Calculated properties

formula & symmetry & system & functional & remark & E_f [eV] \\
\hline
WMo2VSe8 & Pmm2 & neutral Se vacancy (next to 1 Mo and 2 V), 24-atom cell, from the pure elements & HSE & doubtful: it includes the strain energy of another functional's geometry & 1.59 \\
Ba3Ru2O7 & I4/mmm & neutral Ba vacancy (9-fold site), 24-atom cell, from the pure elements & GGA-PBEsol & doubtful & 5.36 \\